First-principles data

With r²SCAN, we obtain for rhombohedral GeBi2S2Te2 [R3m, No. 160] (remark: doubtful: it includes the strain energy of another functional's geometry) an E_f of 0.1 eV per atom.